## MgTi2Pd9 [P4/mmm, no. 123], V_Pd^× (site 1 of 4), 48-atom cell, chemical potentials of the pure elements
DFT (r2SCAN) results
defect formation energy: 1.61 eV

## manganese selenide [P63/mmc, no. 194], (11-20) facet, 9.4 Å thick film
DFT (r2SCAN) results
remark: not the ground state; doubtful: it includes the strain energy of another functional's geometry
surface energy: 0.60 J/m2

## Zn2In3AlO8 [R-3m, no. 166], V_Zn^×, supercell size: 28 atoms
HISS results
calculated widest gap near the Fermi level: 2.533 eV
calculated gap between filled and empty levels: 2.533 eV
net spin moment of the cell: 2 μB
largest spin moment on one atom: 0.637 μB

## Sc3In7 [P-1, no. 2]
DFT (r2SCAN) results
density of states within about 0.4 eV of the Fermi level: 0.491 states/eV per atom

## YSc2Zn [P4/mmm, no. 123], B_i^×, supercell size: 32 atoms
rVV10 results
density of states within about 0.4 eV of the Fermi level: 1.270 states/eV per atom

## CaYCu2Ge2 [P-3m1, no. 164], Cu_Ge^×, supercell size: 24 atoms
DFT (r2SCAN) results
mean outward shift of the defect site's first shell of neighbours: 0.034 Å
largest shift of a host atom: 0.060 Å

## Mg6In2Ga [Immm, no. 71]
MACE-MPA-0 (machine-learned potential) results
shear modulus (Hill average): 12.71 GPa
Young's modulus (Hill average): 34.28 GPa
highest zone-centre vibration of the computed cell: 218.7 cm⁻¹
energy of mixing from Mg8Ga and In8Ga in the I4/mmm structure: -57.69 meV/atom
Poisson's ratio (Hill average): 0.348
longitudinal speed of sound in a polycrystal: 3.865 km/s

## Cd4HgS3Te2 [Cm, no. 8], (010) facet, 8.6 Å thick film
DFT (PBEsol) results
ionization energy: 5.56 eV

## HfTiNi2GaBi [Fdd2, no. 43]
SevenNet-l3i5 (machine-learned potential) results
transverse speed of sound in a polycrystal: 1.773 km/s
elastic Debye temperature: 226.6 K

## Cd5ZnS2Se4 [P31m, no. 157], S_Cd^× (next to 1 S and 3 Se), supercell size: 36 atoms
WC results
calculated widest gap near the Fermi level: 0.337 eV
calculated gap between filled and empty levels: 0.337 eV

## Zr2Fe3Si [P63/mmc, no. 194], (10-10) facet, 12.8 Å thick film
DFT (r2SCAN) results
calculated band gap: 0.00 eV

## GdAl2Si2 [P-3m1, no. 164], (11-20) facet, 6.3 Å thick film
DFT (r2SCAN) results
calculated band gap: 0.00 eV

## ZrPdGe [Pnma, no. 62], (001) facet, 15.4 Å thick film
r2SCAN+D3(BJ)-ATM results
surface energy: 2.47 J/m2

## Sr2Rh3AgSb4 [P-4m2], Ru substituting for Rh (4-fold site), 8.33% Ru
DFT (PBEsol) results
density of states within about 0.4 eV of the Fermi level: 0.566 states/eV per atom

## CaAu2Ge2 [I4/mmm], As substituting for Ge, 1 in 10
DFT (r2SCAN) results
substitution energy: -0.10 eV

## Pd4Pt2Ge3 [Amm2]
vdW-DF2 results
calculated band gap: 0.00 eV

## Cd2SeTe [Cm], (010) surface, 4.5 Å film
hybrid DFT (HSE06) results
calculated band gap: 2.99 eV

## Ni12P5 [P-1, no. 2], V_P^× (10-fold site), 34-atom simulation cell, P-rich chemical potentials
SevenNet-0 (machine-learned potential) results
defect formation energy: 2.46 eV

## CaPt2Ga2 [I4/mmm, no. 139], (100) facet, 8.2 Å thick film
optB88-vdW results
density of states within about 0.2 eV of the Fermi level: 0.445 states/eV per atom

## Ca3Pt6B2Si [C2/m, no. 12], V_Ca^× (20-fold site), supercell size: 36 atoms
DFT (r2SCAN) results
mean outward shift of the defect site's first shell of neighbours: -0.033 Å
largest shift of a host atom: 0.372 Å

## InGa2Sn [P4/nmm, no. 129], (100) facet, 7.4 Å thick film
DFT (r2SCAN) results
work function: 4.05 eV

## GdCuGe [P63/mmc, no. 194], (11-20) facet, 4.2 Å thick film
hybrid DFT (HSE06) results
largest spin moment on one atom: 7.072 μB

## CsRbIn2O2 [Cm, no. 8], V_In^× (site 2 of 2), 36-atom cell, chemical potentials of the pure elements
PBEsol+D3 results
remark: doubtful: it includes the strain energy of another functional's geometry
defect formation energy: 1.61 eV

## Ba2SrAu [P4/mmm], La substituting for Ba, 1 in 16
MACE-MPA-0 (machine-learned potential) results
substitution energy: 0.23 eV

## AgMnSe2 [R3m, no. 160]
DFT (r2SCAN) results
remark: not the ground state
volume: 21.8 Å³/atom

## CoCu2Al4 [C2/m, no. 12], (110) facet, 7.9 Å thick film
HISS results
calculated band gap: 0.00 eV

## Pd3CuIn2 [P4/mmm, no. 123], (110) facet, 4.6 Å thick film
hybrid DFT (HSE06) results
remark: doubtful: it includes the strain energy of another functional's geometry
surface energy: 0.94 J/m2

## Zr8CuNiGa2 [P422, no. 89]
hybrid DFT (HSE06) results
energy of formation: -0.31 eV/atom

## In4As3Sb [P-4m2], Sn substituting for As (site 2 of 2), 1 in 12
hybrid DFT (HSE06) results
remark: doubtful: the moment doesn't fit the electron count, so bands are partly filled on this k-mesh
calculated gap between filled and empty levels: 0.000 eV
net spin moment of the cell: 0.505 μB
largest spin moment on one atom: 0.108 μB

## Sc3O [P63/mcm, no. 193]
HISS results
density of states within about 0.4 eV of the Fermi level: 0.672 states/eV per atom

## CaTlSCl [R3m], sheet, 3 layers
rev-vdW-DF2 results
cleavage energy: 0.58 J/m2

## Ti4Si2CN [P-3m1]
MVS results
density of states within about 0.4 eV of the Fermi level: 0.393 states/eV per atom